Computed values

With EAM (force field), we obtain for CuPt7 [No. 225] a shear modulus (Hill average) of 73.78 GPa, a Young's modulus (Hill average) of 203.5 GPa, an elastic constant C11 of 347.1 GPa, an elastic constant C12 of 246.6 GPa, an elastic constant C44 of 95.41 GPa and a Poisson's ratio (Hill average) of 0.379.
Calculations on GeSnO4 [Cmmm] with rigid-ion Morse (force field) yield a shear modulus (Hill average) of 136.7 GPa and a Young's modulus (Hill average) of 346.2 GPa.
Experiment gives Cu (Fm-3m) a shear modulus of 48.3 GPa (293 K, 99.9% purity), a Young's modulus of 124 GPa (fcc), a C11 of 168 GPa (single crystal, 300 K), a C12 of 121 GPa (fcc, single crystal) and a C44 of 75.6 GPa (fcc, single crystal, 298 K). With PET-OMat-S (machine-learned potential), we obtain for fcc Cu a shear modulus (Hill average) of 48.92 GPa, a Young's modulus (Hill average) of 132.0 GPa, an elastic constant C11 of 177.9 GPa, an elastic constant C12 of 128.9 GPa and an elastic constant C44 of 77.52 GPa.
Calculations on half-Heusler CuCdSb (lattice parameters set to MgCuSb values) with PET-OMat-S (machine-learned potential) yield a shear modulus (Hill average) of 32.07 GPa, a Young's modulus (Hill average) of 86.82 GPa, an elastic constant C11 of 140.6 GPa, an elastic constant C12 of 78.07 GPa, an elastic constant C44 of 32.61 GPa and a Poisson's ratio (Hill average) of 0.354.
Calculations on Zn3GeSSe2Te [No. 6] with PET-OMAD-S (machine-learned potential) yield a shear modulus (Hill average) of 26.47 GPa, a Young's modulus (Hill average) of 67.62 GPa, a Poisson's ratio (Hill average) of 0.277, a longitudinal speed of sound in a polycrystal of 4.024 km/s, a transverse speed of sound in a polycrystal of 2.234 km/s and an elastic Debye temperature of 260.7 K.
Calculations on YScAl2N4 [R-3m] with PET-MAD-S 1.6 (machine-learned potential) yield a shear modulus (Hill average) of 139.5 GPa, a Young's modulus (Hill average) of 340.2 GPa, an elastic constant C11 of 391.7 GPa, an elastic constant C12 of 134.2 GPa, an elastic constant C13 of 69.27 GPa and an elastic constant C33 of 487.6 GPa.
Calculations on GdScSi4 [I-4m2] with MACE-MPA-0 (machine-learned potential) yield a shear modulus (Hill average) of 22.03 GPa, a Young's modulus (Hill average) of 60.87 GPa, an elastic constant C11 of 106.5 GPa, an elastic constant C12 of 65.94 GPa, an elastic constant C13 of 73.87 GPa and an elastic constant C33 of 139.1 GPa.
Calculations on Al4NiIr2Co [No. 107] with SevenNet-l3i5 (machine-learned potential) (remark: doubtful: it relaxed to a cell whose proportions differ from the given one's by over 8%) yield a shear modulus (Hill average) of 55.99 GPa, a Young's modulus (Hill average) of 154.1 GPa, an elastic constant C11 of 299.9 GPa, an elastic constant C12 of 139.4 GPa, an elastic constant C13 of 185.5 GPa and an elastic constant C33 of 253.4 GPa.
Calculations on Janus SnSSe [No. 156] with MACE-MPA-0+D3(BJ) (machine-learned potential) yield a shear modulus (Hill average) of 19.48 GPa, a Young's modulus (Hill average) of 48.67 GPa, an elastic constant C11 of 109.7 GPa, an elastic constant C12 of 37.78 GPa, an elastic constant C13 of 8.33 GPa and an elastic constant C33 of 30.37 GPa.
Calculations on InZnH3 [Pm-3m] with PET-OMat-S (machine-learned potential) (remark: doubtful: the cell is unstable against strain in DFT) yield a shear modulus (Hill average) of 13.69 GPa, a Young's modulus (Hill average) of 37.58 GPa, an elastic constant C11 of 57.86 GPa, an elastic constant C12 of 44.90 GPa and an elastic constant C44 of 22.47 GPa.
Calculations on Ni7Co2Fe2Mn [No. 47] with MEAM (force field) yield a shear modulus (Hill average) of 85.25 GPa, a Young's modulus (Hill average) of 222.2 GPa, a Poisson's ratio (Hill average) of 0.303, a longitudinal speed of sound in a polycrystal of 5.941 km/s, a transverse speed of sound in a polycrystal of 3.158 km/s and an elastic Debye temperature of 468.8 K.
Experiment gives ScAlO3 (Pnma) a transverse speed of sound of 4.86 km/s (polycrystal, bulk density 4.15 g/cm3). Experiment gives ScAlO3 (perovskite, Pnma) a shear modulus of 140 GPa (isotropic aggregate) and a longitudinal speed of sound of 10.08 km/s (isotropic aggregate). Calculations on ScAlO3 [C2/m] with rigid-ion Morse (force field) yield a shear modulus (Hill average) of 85.14 GPa, a Young's modulus (Hill average) of 222.6 GPa, a Poisson's ratio (Hill average) of 0.307, a longitudinal speed of sound in a polycrystal of 9.148 km/s, a transverse speed of sound in a polycrystal of 4.826 km/s and an elastic Debye temperature of 724.6 K.
Calculations on LiZnN [F-43m] with DFT-LDA yield a shear modulus (Hill average) of 101.6 GPa, a Young's modulus (Hill average) of 245.4 GPa, an elastic constant C11 of 315.0 GPa, an elastic constant C12 of 52.68 GPa and an elastic constant C44 of 85.56 GPa.
With MACE-MPA-0 (machine-learned potential), we obtain for Ti2LaNaO6 [No. 123] a shear modulus (Hill average) of 95.51 GPa, a Young's modulus (Hill average) of 245.3 GPa, an elastic constant C11 of 330.7 GPa, an elastic constant C12 of 100.6 GPa, an elastic constant C13 of 130.3 GPa and an elastic constant C33 of 319.3 GPa.
With SevenNet-0 (machine-learned potential), we obtain for CdZnSn2O6 [R3] a shear modulus (Hill average) of 34.01 GPa, a Young's modulus (Hill average) of 93.96 GPa, an elastic constant C11 of 239.3 GPa, an elastic constant C12 of 129.5 GPa, an elastic constant C13 of 84.68 GPa and an elastic constant C33 of 158.5 GPa.
Calculations on BiIn4Ag3 [No. 6] with PET-OMat-S (machine-learned potential) yield a shear modulus (Hill average) of 8.47 GPa and a Young's modulus (Hill average) of 23.85 GPa.